Within PBEsol, the band of the bend of OH bonded to Si (mixed with the Si-O stretch of OH bonded to Si; the higher in wavenumber of 2 such; one mode per cell) at the reacting site before the step O-HfCl3* + iPrOH → O-HfCl2(OiPr)* + HCl (earlier: HfCl4 binds at O-H and loses Cl as HCl) on (101) surface of α-cristobalite SiO$_{2}$ with 4.9 Q³ silanols/nm² (lateral cell size 1.6 nm²) (remark: such values missed their lab check in r2SCAN+rVV10) is found to have an ω$_{harm}$ of 908 1/cm.
The band of the O-H stretch of OH bonded to two Zn (one mode per cell) at the reacting site before the step O-H* + HfCl4 → O-HfCl3* + HCl on OH-terminated amorphous InGaZnO$_{4}$ (6.9 OH nm⁻²) (lateral cell size 1.2 nm²) was studied in rev-vdW-DF2 (remark: such values missed their lab check in r2SCAN+rVV10; one small patch, and a learned potential made the glass), where its ω$_{harm}$ equals 3507 1/cm.